DFT results

According to r2SCAN, Mg3ZnO4 [Pm-3m] has a min. optical phonon freq. at Γ (imag. as negative) of 190.4 1/cm, a mean electronic dielectric constant ε∞ of 3.434, a directionally averaged long-wavelength refractive index of 1.853 and a birefringence n∥ − n⊥ relative to the optic axis of 0.000.
At the MACE-MPA-0 (machine-learned potential) level, Mn3Co6Ga2Si [I4/mmm] shows a min. optical phonon freq. at Γ (imag. as negative) of 139.1 1/cm.
At the r2SCAN level, a 2D sheet of PbI2 shows a min. optical phonon freq. at Γ (imag. as negative) of 57.76 1/cm.
According to PW91, LiLaAg2 [P4/mmm] has a min. optical phonon freq. at Γ (imag. as negative) of -31.70 1/cm.
According to PET-OMAD-S (machine-learned potential), cubic LaAlO3 (-2% uniaxial strain along [110]) has a min. optical phonon freq. at Γ (imag. as negative) of 74.19 1/cm.
At the PBE level, Pb5CdTe6 [C2/m] (+4.5% uniaxial strain along [010]) shows a min. optical phonon freq. at Γ (imag. as negative) of -31.04 1/cm.
At the MACE-MPA-0 (machine-learned potential) level, PbSc2SnO6 [R32] shows a min. optical phonon freq. at Γ (imag. as negative) of -173.9 1/cm.
Experimentally, Pb0.5Sr0.5TiO3 (alloy) has a refractive index of 2.27 (film, at 532 nm). According to PBEsol, PbSrTi2O6 [P4mm] (on the lattice of BaSrTi2O6) has a min. optical phonon freq. at Γ (imag. as negative) of -104.1 1/cm, a mean electronic dielectric constant ε∞ of 6.905, a directionally averaged long-wavelength refractive index of 2.628 and a birefringence n∥ − n⊥ relative to the optic axis of -0.129.